Calculated properties

* the aqueous cleavage of the Si-O bond of Si(OH)3-OSi(OH)F2 (a cluster model of SiO2) by F⁻, 3 further explicit waters, etchant at 1 mol/L, associative path: r2SCAN-D4/SMD//B3LYP-D4 (remark: this method missed its lab check; the change with temperature is unreliable) log10(k_Eyring/s⁻¹) per bond at 80 °C with 1 mol/L etchant 6.6
* free-standing (100) slab of polar orthorhombic (Pca21) HfO2 with 6 cation layers, c as the polar axis, 1 O removed from each side per 25 Å² cell, 2 Cl added for every O removed: r2SCAN+rVV10 (remark: not checked against measurements) avg. cation Bader charge, cation layer no. 1 from surface, avg. of both faces 2.56 e, avg. cation Bader charge, cation layer no. 2 from surface, avg. of both faces 2.65 e, avg. cation Bader charge, cation layer no. 3 from surface, avg. of both faces 2.66 e
* Ge(100)-(2×1):H with one H per dimer atom, reaction Ge-H* + BCl3 → Ge-BCl2* + HCl, in-plane cell area 1.28 nm²: ωB97M-V//r2SCAN+rVV10 (remark: not checked against measurements) reaction energy from the separated reactants to the adsorbed products 0.26 eV, reaction energy from the separated reactants to the separated products 0.48 eV, energy required to desorb the gaseous product 0.21 eV
* MoO2(acac)2 adsorbed on Mo(111), acac: acetylacetonate: RPBE//rev-vdW-DF2 (remark: the same calculation in rev-vdW-DF2 missed its lab check; some starts fell apart, so it may be short-lived) E_ads (negative if bound) -3.30 eV, energy of formation from Mo(s), CH4(g), H2O(g) and H2(g) 8.96 eV
* wurtzite zinc oxide in P63mc, substitutional Nb on the Zn site (NbZn), defect charge of +3: PBEsol on-site force constant of Nb along the softest direction 36.4 eV/Å², on-site IFC of Nb (intermediate axis) 41.5 eV/Å², on-site IFC of Nb (stiffest axis) 41.5 eV/Å²
* arsenic triselenide in C2/m, C at an interstitial site (C(i)): r2SCAN+rVV10 C–Se nearest-neighbour bond length for charge +2 1.96 Å, C–Se nearest-neighbour bond length for charge -2 1.90 Å
* β-Si3N4 (0001) with surface densities of 6.0 nm⁻² for NH2 and 6.0 nm⁻² for NH, Al atom (bonded to 2 C and Cl, and to N of the surface) of intact adsorbed AlMe2Cl, surface coverage 0.67 nm⁻²: r2SCAN+rVV10 Al-C bond length (min) 1.96 Å, maximum Al–C bond length 1.97 Å, interatomic distance between bonded Al and Cl atoms 2.19 Å, distance from adsorbate Al to the bonded surface N atom 1.99 Å, vertical distance above the highest heavy atom of the adsorbate-free surface 2.0 Å
* loss of one Cl atom from adsorbed AlHCl2 to the Ni(111) surface, leaving AlHCl* and Cl*: rev-vdW-DF2 (remark: this method missed its lab check; DFT didn't follow the whole path) activation barrier relative to the adsorbed reactant 0.02 eV, E_a,app (from the gas-phase reactant) -1.72 eV
* Al3Ta in I4/mmm, (100) surface, axes: 3.8 × 3.8 × 8.6 Å: r2SCAN+rVV10//rev-vdW-DF2 (remark: not checked against measurements) γ_surf 2.34 J/m^2
* amorphous InGaZnO4 of low density (5.24 g/cm³), O atom (of a hydroxyl; neighbours In at 2.12 Å (which has 6 O), In at 2.22 Å (5 O); H at 0.974 Å; 0.97 Å from the defect) at interstitial H (charge -1; as a hydroxyl; nearest metals In at 2.4 Å, In at 2.5 Å, Zn at 2.6 Å, Zn at 2.8 Å and Ga at 3.1 Å): LAK ΔSCF on r2SCAN geometries (remark: a learned potential made the glass; metals trap two of the electrons, and in HSE06 such forms are almost never as stable as charge +1; includes a lasting rearrangement of the glass; without the cell's charged background, about 0.2 eV higher per unit of positive charge) O 1s XPS binding energy shift vs. the mean over O atoms in the defect-free film 0.74 eV
* gaseous AlMe(SMe)⁺, singlet, cation of: (methanethiolato)(methyl)aluminium: ωB97X-D3(BJ) central atom–ligand distance d(Al–C) 1.906 Å, Al–S distance 2.096 Å, angle C-Al-S 178 degrees
* amorphous multicomponent oxide with In, Ga and Zn cations in a mole ratio of 2:3:1, Ga atom (bonded to 4 O; 3.60 Å from the defect) at an O vacancy holding two H (charge 0; as two H on metals; the missing O was bonded to 2 In, 1 Ga and 1 Zn; nearest metals In at 1.8 Å, Ga at 2.1 Å, Zn at 2.4 Å, In at 2.4 Å and In at 3.4 Å): HSE06 on r2SCAN geometries (remark: such values missed their lab check; a learned potential made the glass) ⁷¹Ga quadrupolar coupling constant C_Q -8.6 MHz
* fcc aluminum bicrystal with a Σ3 [1-10] asymmetric tilt boundary joining (55-7) and (-1-13) planes: PBEsol (remark: the same calculation in r2SCAN missed its lab check; a lower structure may exist) interfacial energy of the grain boundary 0.420 J/m^2
* Cl atom elimination from Hf(SiH3)Cl3 upon gas-phase electron capture to leave the Hf(SiH3)Cl2⁻ anion: ωB97M-V//ωB97X-D3(BJ) (remark: not checked against measurements; a ground state's spin is unsure) E_th (thermochemical, 0 K) 4.10 eV
* Cl-terminated Si(100)-(2×1) (one Cl per dimer atom), etch step (*Si)2(*SiCl)SiCl → the surface without it + SiCl2(g) (SiCl2 leaving, with its neighbour's Cl; biaxially strained by -2%), A_cell = 1.14 nm²: r2SCAN+rVV10 (remark: this method missed its lab check on barriers; for the first to leave a perfect terrace; the product is barely a minimum) ΔE‡_rev (adsorbed products → TS) 0.03 eV
* SiHI2_ad on the mixed Ni–Si termination of NiSi(111) already covered by Si adatoms at an areal density of 2.6 nm⁻², slab cell with a surface area of 1.16 nm²: rev-vdW-DF2 q_Bader(ads) -0.09 e, work function change upon adsorption, ΔΦ 0.10 eV, top harmonic vibrational frequency of the adsorbed species 2124 cm-1
* Ru(0001) (clean surface), reaction SiMe3(NHSiMe3) → C6H18NSi2* + H* (by C-H scission; SiMe3(NHSiMe3) = hexamethyldisilazane), A = 1.01 nm², P = 10 Pa: transition-state theory on optB88-vdW//r2SCAN+rVV10 (remark: r2SCAN+rVV10 missed its lab check on sticking probabilities; assumes that the H is carried off; with estimated vibrations) log10(r_net / s⁻¹) per site at 150 °C, competing reactions neglected 1.8, log10(r_net / s⁻¹) per site at 250 °C, competing reactions neglected 0.9, log10(r_net / s⁻¹) per site at 350 °C, competing reactions neglected 0.3, log10(r_net / s⁻¹) per site at 450 °C, competing reactions neglected -0.1
* monoclinic HfO2 of space group P21/c doped with Gd (12.5% of cation sites) and Si (6.25% of cation sites), compensated by vacancies on 3.12% of O sites, zero pressure, one Hf26Gd4Si2O62 SQS: r2SCAN+rVV10 (remark: not checked against measurements) bulk modulus K (VRH) 151 GPa, VRH shear modulus 77 GPa
* H-covered GaN(0001)-2×2 with N adatoms, neutral Sn atom on Ga's site, 1.05 nm² cell: r2SCAN+rVV10 (remark: the dopant has lost some of that site's bonds; the polar slab has an unscreened field) avg. Sn-host bond length (Sn in atomic layer 3) 2.70 Å
* aqueous [In(HCO3)(OH)(H2O)4]⁺ ion, octahedral, singlet, ligand bound by 1 O, protonated at O; ligand, in any protonation state: carbonate: ωB97M-V/SMD//B3LYP-D4 with no outer waters In partial atomic charge (IAO) 1.65 e, intrinsic atomic orbital charge on the carbonate ligand -0.63 e, IAO partial charge of the OH ligand -0.61 e, mean net charge per inner-sphere water molecule in the intrinsic atomic orbital basis 0.15 e, q_IAO(most positive H) 0.440 e
* surface-bound SiF on the (111) facet of iridium, slab cell with a surface area of 1.03 nm²: r2SCAN+rVV10//rev-vdW-DF2 (remark: the surface itself rearranges) average formation energy per adsorbate at a coverage of 11.6 nm⁻², relative to gas-phase HF, SiH4 and H2 -2.82 eV
* 5-layer stack of WS2 in AbA BcB CaC AbA BaB stacking, stacking notation starts at the bottom, capitals mark anions: rev-vdW-DF2 (remark: not checked against measurements) computed band-gap energy 1.05 eV
* parallel bilayer of WSi2N4 on MoSi2N4 in AbBcBbA BcCaCcB stacking, site letters run upward, cations lowercase and anions uppercase, layers constrained to equal in-plane lattice constants: optB86b-vdW (remark: not checked against measurements; sensitive to the choice of valence shells) vertical distance between the nearest atomic planes of adjacent layers 2.988 Å
* gaseous Hf(MeCp)(NMe2)2⁻, singlet, anion of: bis(dimethylamido)(methylcyclopentadienyl)hafnium: ωB97M-V//ωB97X-D3(BJ) (remark: more diffuse functions might bind the anion more) electronic energy difference (triplet minus singlet) 0.40 eV